Simulation summary

orthorhombic Ta2Se5 (Pmmn, #59) by mBEEF => calculated smallest direct gap 1.042 eV
orthorhombic Ba3GaAlSn2 (Imm2, #44) by PBEsol => formation energy -0.61 eV per atom
NbPt3 (Pmmn), -1% biaxial strain in the (001) plane by MS-PBEl => calculated band gap 0.00 eV
orthorhombic Lu3CP (Cmcm, #63), using the Sc3CP cell parameters by optB88-vdW => density of states within about 0.2 eV of the Fermi level 0.698 states/eV per atom
tetragonal Ni3Au4 (I4/mmm, #139) by PBEsol => calculated band gap 0.00 eV
Cu3In (Pmmn) by r2SCAN => lattice constant a 4.304 Å, lattice constant b 5.406 Å, lattice constant c 4.754 Å, density 9.171 g/cm³, mean distance to the nearest neighbour 2.585 Å
tetragonal Sr2Sc2O5 (P4/mmm, #123), (100) biaxial strain, ε∥ = -2.25%, ε⊥ = 0 by HSE06 => calculated smallest direct gap 3.572 eV, energy relative to the unstrained cell 11.56 meV/atom, mean in-plane stress, positive in tension -6.026 GPa
Ca4TeSF4 (Cmmm), -1.2% uniaxial strain along [010] by HSE06 => onset of strong absorption (10 per μm) 4.056 eV, reflectance at 589 nm 12.67 %, refractive index at 589 nm 2.105, extinction coefficient at 589 nm 0.000, refractive index at 193 nm 2.366, extinction coefficient at 193 nm 1.667